Calculated properties

Mg2Ni4C (space group No. 141) / PBEsol+DMFT / largest long-lived d-shell local moment in the paramagnetic state: 0.077 μ_B / max. d-shell μ_inst: 0.985 μ_B / quasi-particle mass in units of the bare band mass: 1.289
Ag17Cu3 (space group No. 1), Li replacing Ag (site 13 of 17), substitution level 1/34 / DFT-HSE06 / substitution energy: -0.52 eV
RbInP (space group C2/m) / SCAN+rVV10 / calculated widest band gap in the vicinity of the Fermi level: 0.793 eV / calculated highest occupied to lowest unoccupied eigenvalue gap: 0.793 eV
RhCo5Pt2 (space group No. 139), neutral Rh on the Co site (next to 6 Co, 4 Pt and 2 Rh), 32-atom simulation cell / DFT-r2SCAN / avg. 1NN radial relaxation around the defect (+ outward, − inward): 0.026 Å / max. displacement of host atoms: 0.049 Å
Rh4NiIn5 (101) (space group No. 123), 9.2 Å thick film / DFT-r2SCAN / work function φ: 3.94 eV
CrMnPd6 (space group No. 123), Cu replacing Mn, substitution level 1/4 / SevenNet-l3i5 (machine-learned potential) / substitution energy: 0.65 eV
Ca2Rh3P (space group No. 166), neutral vacancy on the Rh sublattice, 24-atom simulation cell / DFT-HSE06 / electronic density of states near the Fermi level (within about 0.4 eV): 0.349 states/eV per atom
Au4AgIn (space group No. 10) / DFT-r2SCAN / volume: 18.1 Å3/atom